Simulation summary

Calculations on the recoil ejection of CuF from the surface of clean Cu(111) surface after addition of 4.6 F/nm² (kick along the outward normal to the group CuF as a whole with ligands that it shared with its neighbours, which has 9 Cu-Cu and 2 F-Cu bonds to the surface and whose Cu lies 1.45 Å below the highest atom, 0.66 nm² cell at 0 K, one trajectory after a recoil of 5.387 eV) with r²SCAN molecular dynamics (remark: may be off, as the trajectory didn't conserve energy well) yield a pull-back force on CuF at 15.4 fs of 1.79 eV/Å, a pull-back force on CuF at 30.9 fs of 1.68 eV/Å, a pull-back force on CuF at 50.48 fs of 1.68 eV/Å, a pull-back force on CuF at 70.04 fs of 1.71 eV/Å, a pull-back force on CuF at 92.92 fs of 1.05 eV/Å and a pull-back force on CuF at 122.34 fs of 0.60 eV/Å.
With HSE06-D3(BJ)//r²SCAN+rVV10 with a CCSD(T) cluster correction, we obtain for the etch step (*O)3SiF + NH3(g) → (*O)2SiF(NH2) + *OH (NH3 breaking the Si-O back bond) on amorphous SiO2 surface bearing 4.1 OH per square nanometer (Si center, neighbors before reaction F (1.58 Å), O (1.60 Å), O (1.61 Å) and O (1.63 Å), scission of the 1.61 Å bond, 1.45 nm² cell) (remark: r2SCAN+rVV10 missed its lab check on barriers; a higher saddle may lie on the way; one patch of a glass that a learned potential made; one site of one small amorphous model; the reference surface relaxed to a lower form; the surface is metastable, as it has a lower form) an E(TS) − E(adsorbed reactants) of 1.18 eV, a transition-state energy minus the sum of the isolated reactant energies of 0.52 eV and a backward barrier of 1.14 eV.
Calculations on Ti at an interstitial site in molybdenum disilicide (I4/mmm, tetragonal) with PBEsol on r²SCAN geometries (remark: not checked against measurements; may not be converged with the cell's size) yield a solution energy of Ti relative to bulk Ti of 5.78 eV.
Calculations on the reaction BuPO3H2 → PC4H11O3(H)* (in which the surface's O-H bond parts, with what it took from the surface in brackets; BuPO3H2 = butylphosphonic acid) on amorphous WO3 with 4.1 OH per nm² (a model of tungsten's native oxide) (1.46 nm² cell, gas at 10 Pa) with transition-state theory on ωB97M-V//r²SCAN+rVV10 (remark: r2SCAN+rVV10 missed its lab check on sticking probabilities; no saddle was found; one patch of a glass that a learned potential made) yield a log10 of the forward turnover frequency in s⁻¹ at 250 °C, neglecting the reverse reaction of 4.3.
With r²SCAN+rVV10, we obtain for the reaction Si-H* + SiH3Cl → Si-SiH2Cl* + H2 on (110) face of silicon in which every outermost atom carries one hydrogen atom (1.25 nm² of surface per supercell) a H-H separation at the saddle point (bond formed in the reaction) of 1.04 Å, a Si-Si separation at the saddle point (bond formed in the reaction) of 2.55 Å, a Si-H interatomic distance at the TS geometry (shorter of two bonds broken in the reaction) of 1.65 Å, a longer of the two scissile Si–H bond lengths in the TS geometry of 1.88 Å and a lower limit of the transition-state imaginary frequency of 981 1/cm.
Calculations on gaseous AcOH (name: acetic acid) with r²SCAN-D4//ωB97X-D3(BJ) (remark: this method's mean absolute error is over its lab check's limit) yield an ionization energy without geometry relaxation of 10.53 eV.
Calculations on Li at an interstitial site in zirconia (Pca21, orthorhombic) with DD-RSH-CAM (remark: the carriers may be the host's own; a lower state may be missing; this method missed its lab check) yield a trap level Et − Ev (1+/0) of 5.63 eV and a trap depth Ec − Et (1+/0) of 0.83 eV.
Calculations on oxygen vacancy (V_O) in amorphous indium gallium zinc oxide with In:Ga:Zn = 1:3:6 (Δμ = 0 relative to ½O2, EF = CBM, sample 1 with 154 atoms) with r²SCAN (remark: a learned potential made the glass; not checked against measurements) yield a ΔEf of the most stable configuration among the sites, q = +2 of 2.62 eV and a ΔEf of the most stable configuration among the sites, q = 0 of 2.76 eV.
With r²SCAN, we obtain for an O atom (bonded to 3 In and 1 Zn; 3.13 Å from the defect) at an O vacancy (charge 0; the missing O was bonded to 2 In and 1 Ga; nearest metals Ga at 1.1 Å, In at 2.0 Å, In at 3.0 Å, Zn at 3.2 Å and In at 3.6 Å) in amorphous InGaZnO4 (cooled at 270 K/ps) (remark: not checked against measurements; a learned potential made the glass; includes a lasting rearrangement of the glass; with the core hole its sign may differ) a ΔEB(O 1s, initial state) with respect to the pristine-film O average of -0.11 eV and an initial-state oxygen 1s core-electron binding energy minus that of the same atom without the defect of -0.54 eV.
With r²SCAN, we obtain for interstitial H near the interface of Al2O3 on As-terminated In0.5Ga0.5As(001) (5.0 Å into the amorphous Al2O3 from interface 1, the upper As-terminated (001) face of In0.5Ga0.5As against Al2O3, bonded to 1 O at charge +1, bonded to 2 Al at charge -1) (remark: one site in one model; shallow levels aren't counted; its depth differs with its charge) a thermodynamically stable charge state for all Fermi levels in the In0.5Ga0.5As gap of -1 e.
With LAK on r²SCAN geometries, we obtain for a Zn atom (bonded to 5 O; to 4 O without the defect; 2.72 Å from the defect) at interstitial H (charge +1; as a hydroxyl; nearest metals Ga at 2.5 Å, In at 2.5 Å, In at 2.5 Å, Zn at 2.7 Å and In at 3.3 Å) in amorphous phase of In-Ga-Zn-O with 4:1:1 cation stoichiometry (remark: such values missed their lab check; a learned potential made the glass; the sign means little, as η is near 1) a ⁶⁷Zn quadrupole coupling C_Q (eQV_zz/h) of 25.6 MHz.
With r²SCAN, we obtain for an In atom (bonded to 6 O; 3.90 Å from the defect) at an O vacancy holding two H (charge +2; as one H on metal and a hydroxyl; the missing O was bonded to 4 In and 1 Zn; nearest metals Zn at 2.0 Å, In at 2.3 Å, In at 2.6 Å, In at 2.7 Å and In at 2.8 Å) in amorphous In-Zn oxide (In:Zn = 5:1) (remark: such values missed their lab check, which had only other elements; a learned potential made the glass) a ¹¹⁵In quadrupolar coupling constant C_Q of -163 MHz and an asymmetry parameter of the nuclear quadrupole interaction of 0.29.
With a collision-limit estimate on ωB97M-V//PBE0-D3(BJ), we obtain for the gas-phase reaction ZnCl(NSi2H6) → ZnCl + NSi2H6 (NSi2H6: disilylamido) (remark: not checked against measurements) a log₁₀ of the upper-bound high-pressure-limit rate coefficient in s⁻¹ at 200 °C of -22.6, a log₁₀ of the upper-bound high-pressure-limit rate coefficient in s⁻¹ at 300 °C of -15.4 and a log₁₀ of the upper-bound high-pressure-limit rate coefficient in s⁻¹ at 400 °C of -10.3.
Calculations on one He atom in amorphous SiO2 with one OH group to six Si (modelled as Si36O75H6) (at one cell's bottleneck, in a ring of 11 Si and 11 O atoms, centred 1.54 Å from the nearest atom of the undisturbed glass, closest contact He to H 1.78 Å) with transition-state theory on r²SCAN+rVV10 (remark: not checked against measurements; the glass is a bond-switching model; uncertain by an order of magnitude or more; a real film may be far more permeable) yield a log10 of that cell's dilute-gas permeability in mol/(m s Pa) at 25 °C of -17.4, a log10 of that cell's dilute-gas permeability in mol/(m s Pa) at 200 °C of -15.8 and a log10 of that cell's dilute-gas permeability in mol/(m s Pa) at 400 °C of -15.0.
With r²SCAN+rVV10 with HSE06 band edges, we obtain for H at an interstitial site in α-germanium selenide (Pnma, orthorhombic) (growth conditions chosen to minimise the dopant's formation energy, H chemical potential -0.71 eV referenced to the element) (remark: not checked against measurements) a defect formation energy at the valence band maximum (q = +1) of 0.67 eV, a defect formation energy at the valence band maximum (q = -1) of 2.43 eV and a ΔHf (EF = E_VBM + Eg/2) of 1.35 eV.
With LAK ΔSCF on r²SCAN geometries, we obtain for a Zn atom (neighbours O at 1.92, 1.94, 1.97 and 1.99 Å; nearest metal Ga at 3.16 Å; 2.46 Å from the defect) at interstitial H (charge +1; as a hydroxyl; nearest metals Zn at 2.5 Å, Zn at 2.7 Å, Ga at 2.8 Å, In at 2.8 Å and In at 2.9 Å) in amorphous phase of In-Ga-Zn-O with 2:2:1 cation stoichiometry (remark: not checked against measurements; a learned potential made the glass; without the cell's charged background, about 0.2 eV higher per unit of positive charge) a ΔEB(Zn 2p) with respect to the pristine-film Zn average of -0.25 eV.
Calculations on the gas-phase reaction GeMe3(OEt) → GeMe3 + OEt with a collision-limit estimate on r²SCAN-D4//PBE0-D3(BJ) (remark: not checked against measurements) yield a log₁₀ of the upper-bound high-pressure-limit rate coefficient in s⁻¹ at 200 °C of -20.6, a log₁₀ of the upper-bound high-pressure-limit rate coefficient in s⁻¹ at 300 °C of -13.5 and a log₁₀ of the upper-bound high-pressure-limit rate coefficient in s⁻¹ at 400 °C of -8.6.
Calculations on H at an interstitial site in zincblende cadmium telluride (F-43m, cubic) (in the lowest-energy configuration along its migration path) with GGA-PBEsol (remark: not checked against measurements) yield a lowest principal elastic dipole moment at charge +1 and EF = Ev (positive sign: defect expands the lattice) of 5.0 eV, a second-largest principal value of the elastic dipole tensor Pij at q = +1 with the Fermi level at the valence band edge (positive sign for expansion) of 5.0 eV and an elastic dipole tensor, max. principal value (q = +1, EF at VBM, > 0 for expansion) of 5.9 eV.
With r²SCAN+rVV10, we obtain for the reaction 1/2 Br2(g) → Br(surface) on initially bare Mo(110), after adsorbing 14.3 Br per nm² (0.84 nm² cell) (remark: this method missed its lab check; a rebuilt layer, which a real surface needn't reach) an average ΔE of reaction over the coverage range from zero to the present coverage of -1.84 eV and a mean energy of reaction for raising the coverage from 10.7 per nm² to this value of -0.71 eV.
Calculations on a substitutional Ag impurity at the Ga site in wurtzite gallium nitride with HSE (remark: less sure for a partly filled d or f shell; the host's gap may be too narrow) yield a trap level Et − Ev (1+/0) of 0.69 eV, a trap depth Ec − Et (1+/0) of 2.52 eV, a trap level Et − Ev (0/1−) of 1.23 eV, a trap depth Ec − Et (0/1−) of 1.99 eV, a trap level Et − Ev (1−/2−) of 1.83 eV and a trap depth Ec − Et (1−/2−) of 1.38 eV.
With scalar-relativistic Hartree-Fock, we obtain for an isolated pair of neutral B and Os atoms (lowest electronic state found, head-on collision, by centre-of-mass energy) (remark: not checked against measurements) a minimum approach distance at an energy of 1000 eV of 0.419 Å and a minimum approach distance at an energy of 3000 eV of 0.2738 Å.
Calculations on atomic O adsorbed on β-Si3N4(0001) with 6.0 NH2 and 6.0 NH per nm² (coverage of 0.67 nm⁻²) with r²SCAN+rVV10 (remark: at best metastable, as a reacted form is lower in r2SCAN+rVV10) yield an E_def(surface) of 0.51 eV, an interaction energy of the deformed adsorbate and surface of -2.86 eV, a non-local van der Waals contribution to the adsorption energy of -0.09 eV, a change in zero-point vibrational energy on adsorption of 0.08 eV and a highest adsorbate harmonic frequency of 1006 1/cm.
Calculations on an O atom (bonded to 1 Ga and 3 Zn; 3.58 Å from the defect) at interstitial H (charge -1; as a hydroxyl; nearest metals Zn at 2.5 Å, Zn at 2.7 Å, Zn at 2.8 Å, Ga at 2.9 Å and Ga at 3.0 Å) in amorphous Ga-Zn-O with Ga:Zn = 1:2 with LAK on r²SCAN geometries (remark: such values missed their lab check; a learned potential made the glass; it may ionize in a larger cell; metals trap two of the electrons, and in HSE06 such forms are almost never as stable as charge +1) yield a ¹⁷O quadrupolar coupling constant C_Q of -1.71 MHz.
Calculations on a substitutional As impurity at the Te site in alpha-tellurium dioxide (P41212, tetragonal) (μi = μi(pure element) for every species) with rev-vdW-DF2 with HSE06 band edges (remark: not checked against measurements) yield a ΔHf (EF = E_VBM + Eg/2) of -0.12 eV and a preferred defect charge q with the electron chemical potential at mid-gap of -1 e.